DFT results

Crystal & Symmetry & Case & Theory & Remark & Result \\
\hline
LaYO₄ & Cm & - & DFT-r2SCAN & - & phonon cutoff frequency 856 cm^-1; highest zone-centre LO frequency 856 cm^-1; ⟨ω_ph⟩ 312 cm^-1; Debye temperature from the first moment of the phonon density of states 599 K; largest frequency gap in the phonon band structure 292 cm^-1; phonon zero-point energy E_ZP 58.0 meV/atom \\
MgMn2O4 & I41/a & at 600 K & r²SCAN+U & - & lattice thermal conductivity κ_L in the a direction 7.1 W/mK; lattice thermal conductivity along the b axis 7.1 W/mK; lattice thermal conductivity along [001] 8.2 W/mK \\
RuSrTeO₆ & P312 & - & r²SCAN and HSE06 & signs depend on the cell's orientation & piezoelectric stress coefficient e14 -0.01 C/m²; piezoelectric stress coefficient e22 -0.12 C/m² \\
Na₃GdC₃O₉ & Ama2 & - & r²SCAN and HSE06 & - & maximum longitudinal piezoelectric stress coefficient 0.24 C/m²; maximum longitudinal piezoelectric coefficient d_33* 3.5 pC/N; largest piezoelectric shear constant d 6.2 pC/N; magnitude of d_h 0.5 pC/N; largest longitudinal open-circuit electric field per unit uniaxial stress 56.5 mV m/N; maximum k_t² 0.8 % \\